Computed values

PBEsol gives a neutral nitrogen interstitial in Mg3Y3RhAgCu (P3) (periodic cell with 27 atoms) a mean density of states in a window of roughly ±0.4 eV centred on EF of 0.682 states/eV per atom.
LAK predicts that the (100) surface of Hg3STe2 (I-4m2) (6.7 Å film) has an EA of 4.44 eV.